Calculations on the breaking of the Al-N bond in a cluster model of AlN, AlCl2(H2O)-NH2, on reaction with HBr in the aqueous phase (microsolvated by 3 additional H2O, c(preassociated etchant) = 1 mol/L, entering ligand first adds to the metal center) with PBE0-D3(BJ)/SMD//B3LYP-D4 (remark: this method missed its lab check; the change with temperature is unreliable; the metal has fewer neighbors than in many solids, so may react far more easily than its film; the metal may hold too few waters; ωB97M-V's barriers on metals are below measured ones) yield a log10 of the Eyring rate per bond in s⁻¹ (80 °C, 1 mol/L of preassociated etchant) of -0.7.
With r2SCAN+rVV10, we obtain for β-Si3N4(0001) with 6.0 OH and 6.0 NH per nm², after adsorbing 4.0 HF per nm² (1.50 nm² cell) (remark: a rebuilt layer, which a real surface needn't reach; from a provisional projection; the starting surface has a lower form) a mean ICOHP of the intact back bonds to Si before the modification (surface N bonded to 1 H of the added atoms) of -8.23 eV and a mean ICOHP of the intact back bonds to Si after the modification (surface N bonded to 1 H of the added atoms) of -8.40 eV.